First-principles data

trigonal B2 S4 Ti3 Zr3 [P3m1, trigonal]
functional: r²SCAN
density: 5.11 g/cm³
cohesive energy: 6.05 eV/atom
states at Fermi level: 0.355 per eV per atom

orthorhombic thallium metavanadate (TlVO3) [Pbcm, orthorhombic]
functional: r²SCAN
density: 6.05 g/cm³
energy above competing phases: 2 meV/atom
cohesive energy: 5.16 eV/atom
observed: density = 6.09 g/cm³ (290 K)

monoclinic Cu1 In1 Mn1 Se3 [Cm, monoclinic]
functional: r²SCAN
density: 5.27 g/cm³
energy above competing phases: 16 meV/atom
cohesive energy: 3.52 eV/atom

CaNiF6 [R-3]
functional: r²SCAN
density: 3.46 g/cm³
energy above competing phases: -95 meV/atom
cohesive energy: 4.18 eV/atom

FeTiO3 [P-1]
functional: r2SCAN+U+rVV10
density: 4.79 g/cm³
energy above competing phases: -27 meV/atom
observed: FeTiO3 (ilmenite, R-3): density = 4.67 g/cm³ (average for natural mineral samples)

Hf2ICl5 [Amm2]
functional: r2SCAN+rVV10
density: 4.79 g/cm³
energy above competing phases: 40 meV/atom
cohesive energy: 4.52 eV/atom

monoclinic Be1 F6 Pb2 [C2, monoclinic]
functional: GGA-PBE
density: 6.28 g/cm³
energy above competing phases: 21 meV/atom
cohesive energy: 4.48 eV/atom

orthorhombic Co1 Ni1 U1 [Cmcm, orthorhombic]
functional: r²SCAN
density: 13.90 g/cm³
energy above competing phases: 46 meV/atom
cohesive energy: 5.10 eV/atom
states at Fermi level: 1.23 per eV per atom

antifluorite potassium sulfide
functional: GGA-PBE
density: 1.76 g/cm³
energy above competing phases: -184 meV/atom
cohesive energy: 2.68 eV/atom
observed: density = 1.81 g/cm³ (287 K), cohesive energy = 2.89 eV per atom (heats of formation)

orthorhombic Ag2 Br3 Rb1 [Cmc2_1, orthorhombic]
functional: r2SCAN+rVV10
density: 4.92 g/cm³
energy above competing phases: 38 meV/atom
cohesive energy: 2.86 eV/atom

Mn3CrO6 [C2/m]
functional: r2SCAN+U
density: 4.73 g/cm³
energy above competing phases: 107 meV/atom

Na6Sn2S7 [C2/c]
functional: r²SCAN
density: 2.69 g/cm³
energy above competing phases: 17 meV/atom
cohesive energy: 3.33 eV/atom

hexagonal Bi1 Li1 Sr1 [P6_3/mmc, hexagonal]
functional: r²SCAN
density: 5.67 g/cm³
energy above competing phases: 9 meV/atom
cohesive energy: 2.88 eV/atom

hexagonal F6 In1 Pa1 [P-6, hexagonal]
functional: r²SCAN
density: 5.09 g/cm³
energy above competing phases: 90 meV/atom
cohesive energy: 5.21 eV/atom

Sc3OsC4 [Immm]
functional: r²SCAN
density: 6.72 g/cm³
energy above competing phases: 2 meV/atom
cohesive energy: 6.88 eV/atom
states at Fermi level: 0.28 per eV per atom

CdSb2O6 [P63/mcm]
functional: GGA-PBEsol
density: 6.33 g/cm³

tetragonal Fe1 Ge1 Mn8 [P4/n, tetragonal]
functional: r²SCAN
density: 6.73 g/cm³
cohesive energy: 3.47 eV/atom
states at Fermi level: 0.56 per eV per atom

cubic Cl6 Ni1 Pd1 Tl2 [Fm-3m, cubic]
functional: r2SCAN+rVV10
density: 5.74 g/cm³
energy above competing phases: 31 meV/atom
cohesive energy: 3.22 eV/atom

tetragonal manganese nickel nitride (Mn3NiN) [P4/nmm, tetragonal]
functional: r2SCAN+rVV10
density: 6.84 g/cm³
cohesive energy: 4.44 eV/atom
states at Fermi level: 0.46 per eV per atom

tetragonal Eu1 Os2 P2 [I4/mmm, tetragonal]
functional: r²SCAN
density: 11.18 g/cm³
cohesive energy: 5.83 eV/atom
states at Fermi level: 0.47 per eV per atom

tetragonal Ag1 Ba1 F4 [I4/mcm, tetragonal]
functional: r2SCAN+rVV10
density: 5.13 g/cm³
energy above competing phases: 1 meV/atom
cohesive energy: 4.27 eV/atom

orthorhombic Ce1 Fe1 O3 [Pnma, orthorhombic]
functional: r²SCAN
density: 6.80 g/cm³
energy above competing phases: 38 meV/atom
cohesive energy: 6.20 eV/atom
observed: density = 6.827 g/cm³ (perovskite, from unit-cell volume)

Mn3Ru [Fm-3m]
functional: r²SCAN
density: 7.88 g/cm³
cohesive energy: 4.11 eV/atom
states at Fermi level: 0.61 per eV per atom

tetragonal Bi2 Cl1 O4 Sm1 [P4/mmm, tetragonal]
functional: GGA-PBE
density: 7.81 g/cm³
energy above competing phases: -73 meV/atom

tetragonal Hf1 O6 Sr2 Zr1 [I4/m, tetragonal]
functional: r²SCAN
density: 6.51 g/cm³
energy above competing phases: 8 meV/atom
cohesive energy: 6.88 eV/atom

tetragonal thorium silicate (ThSiO4) [I4_1/a, tetragonal]
functional: r2SCAN+rVV10
density: 7.50 g/cm³
energy above competing phases: 27 meV/atom
cohesive energy: 7.42 eV/atom
observed: ThSiO4 (thorite, zircon type, I41/amd): density = 6.696 g/cm³ (from X-ray cell)

CaRu3Ge2 [P6/mmm], no spin
functional: r²SCAN
density: 7.95 g/cm³
cohesive energy: 5.04 eV/atom
states at Fermi level: 1.16 per eV per atom

double perovskite Ba2ScTaO6 [Fm-3m, cubic]
functional: GGA-PBEsol
density: 7.21 g/cm³

SeOBr2 [P21]
functional: r2SCAN+D4
density: 3.71 g/cm³
energy above competing phases: 29 meV/atom
observed: density = 3.5 g/cm³ (monoclinic)

orthorhombic Be2 Ca1 N2 [Fddd, orthorhombic]
functional: GGA-PBE
density: 3.16 g/cm³
energy above competing phases: 80 meV/atom
cohesive energy: 4.99 eV/atom

Pt2C2O2Cl3 [P1], no spin
functional: r2SCAN+D4
density: 5.11 g/cm³

tetragonal Ac4 O5 Te1 [I-4, tetragonal]
functional: r²SCAN
density: 8.34 g/cm³
energy above competing phases: 85 meV/atom
cohesive energy: 6.41 eV/atom